At the r2SCAN level, CoZnGa (P4/nmm, #129) shows a volume of 12.7 Å³/atom.
At the r2SCAN level, Cd2TiO4 (P4322, #95) shows a bulk modulus of 147 GPa.
According to diffusion Monte Carlo on cohesion (with LDA's fixed nodes, against r²SCAN+rVV10), LiCl·H2O (Cmcm, #63) has a correction by diffusion Monte Carlo to the cohesive energy of 0.01 eV per atom.
At the r2SCAN level, LaMn4Si2 (Cmmm, #65) (no spin) shows a shear modulus of 111 GPa and a Young's modulus of 266 GPa.
According to G0W0@HSE06 with spin-orbit coupling, SrSn3Te4 (P4/mmm, #123) has an inversion energy by G0W0 (negative if inverted) of 0.37 eV and a margin of the class by G0W0 of 0.37 eV.
According to an optimally tuned hybrid (PBE-based, with a spin-orbit correction), monoclinic zinc orthoborate has a computed excess of the least direct gap over the band gap, by the optimally tuned hybrid of 0.19 eV.
According to r²SCAN+rVV10, harmonic, Ga4As3P (P-43m) has a lowest optical phonon at Γ (negative if imaginary) by r2SCAN of 83 cm⁻¹, a highest phonon at Γ without the LO shift by r2SCAN of 346 cm⁻¹, a lowest phonon among the waves that double the cell (negative if imaginary) by r2SCAN of 64 cm⁻¹, a most imaginary phonon (negative, or 0 if there is none) by r2SCAN of 0 cm⁻¹, a top of the phonon spectrum by r2SCAN of 361 cm⁻¹ and a mean phonon frequency by r2SCAN of 200 cm⁻¹.
According to r2SCAN, PrCuGe2 (Cmcm, #63) has a formation energy of -0.65 eV/atom.
At the the RPA on formation and cohesion (on r²SCAN's orbitals) level, O3-NaScO2 shows a formation energy by the RPA of -3.15 eV per atom and a cohesive energy by the RPA of 5.62 eV per atom.
At the r2SCAN level, RbLiHgS2 (I-4m2, #119) shows an electronic permittivity by r2SCAN of 4.95.
According to r²SCAN+rVV10, lithium permanganate (P21/c, #14) (no spin) has a computed least direct gap of 1.79 eV.
According to r²SCAN+rVV10, the (110) surface of In2Si2O7 (C2/m) has a surface energy of 1.18 J/m2.
At the r2SCAN level, Ca2BiInO6 (R3) shows a volume of 13.6 Å³/atom.
At the r²SCAN+rVV10 level, Hg2Cd2ZnTe5 (I-4m2) shows a bulk modulus of 45 GPa.
According to r2SCAN, a (0001)-oriented sodium selenide surface (P63/mmc, #194) has a surface energy of 0.28 J/m2.
According to r2SCAN, a (012)-oriented Fe13Ge2 surface (P-1, #2) has a work function of 4.34 eV.
At the r2SCAN level, Li6MgH8 (Fm-3m, #225) shows a density of 0.91 g/cm³ and a cohesive energy of 2.40 eV/atom.
According to r²SCAN+rVV10, Si3Te2S (P-3m1, #164) has a bulk modulus of 60 GPa.
At the HSE06 level, NaTlO2 (R-3m, #166) shows a computed band gap of 1.84 eV.
At the the relaxation of a second structure type (r²SCAN+rVV10) level, chalcopyrite CuInS2 (I-42d) shows a computed change of the functional's gap to the α-NaFeO2-type form of -0.36 eV and a change of volume to the α-NaFeO2-type form of -16.8 %.
At the r2SCAN level, SmPtGe2 (Immm) shows a formation energy of -0.97 eV/atom.
According to HSE06, with r²SCAN's spin-orbit correction, Cu2MgSiTe3S (Cm) has a computed band gap in the cell of 1.70 eV.
At the r2SCAN level, Ca2Au2Al (C2/c, #15) shows a shear modulus of 21 GPa and a Young's modulus of 57 GPa.
At the r2SCAN level, Sc2BiAs (P63/mmc, #194) shows a formation energy of -1.21 eV/atom.